DFT results

When Ga7AlBi8 [F-43m] is calculated with r²SCAN, the shear modulus G is 24 GPa and the Young modulus is 61 GPa.
We ran r²SCAN on ordered Zr₀.₉₃₇₅Ti₀.₀₆₂₅O₂ [No. 1] and found that its shear modulus G is 88 GPa and its Young modulus is 228 GPa.
We ran r²SCAN on Zr₂CuGa₃ [No. 8] and found that its shear modulus G is 76 GPa and its Young modulus is 190 GPa.
We ran r²SCAN+rVV10 on Ag₁₆Hg₈Sn₇WSe₈S₂₄ [No. 8] and found that its shear modulus G is 11 GPa and its Young modulus is 32 GPa.
We ran r²SCAN+rVV10 on Nb₃Ge₂ [No. 127] and found that its shear modulus G is 99 GPa and its Young modulus is 254 GPa.
When Mg8RuIr7F48 [R-3] is calculated with r²SCAN, the shear modulus G is 29 GPa and the Young modulus is 66 GPa.
We ran r²SCAN+U on Mn₂FeWO₆ [No. 1] and found that its shear modulus G is 53 GPa and its Young modulus is 142 GPa.
When Mn₇F₁₆ [No. 148] is calculated with r²SCAN+U, the shear modulus G is 26 GPa and the Young modulus is 69 GPa.
We ran r²SCAN on Ho3P2Se [P-3m1] and found that its shear modulus G is 63 GPa and its Young modulus is 154 GPa.
When Ir₂TaGa [No. 123] is calculated with r²SCAN, the shear modulus G is 128 GPa and the Young modulus is 333 GPa.
When NaHf₄N₅ [No. 71] is calculated with r²SCAN, the shear modulus G is 167 GPa and the Young modulus is 402 GPa.
We ran r²SCAN on spinel ZnV₂O₄ and found that its shear modulus G is 72 GPa and its Young modulus is 191 GPa.
When Mn₂Se₃ [No. 12] is calculated with r²SCAN, the shear modulus G is 28 GPa and the Young modulus is 69 GPa.
We ran r²SCAN on AgZn₂GaO₄ [No. 31] and found that its shear modulus G is 32 GPa and its Young modulus is 88 GPa.
When Cu₃AsSeS₃ [No. 8] is calculated with r²SCAN, the shear modulus G is 33 GPa and the Young modulus is 86 GPa.
When Y₁₆TaMo₁₅O₄₈ [No. 2] is calculated with r²SCAN+U, the shear modulus G is 70 GPa and the Young modulus is 187 GPa.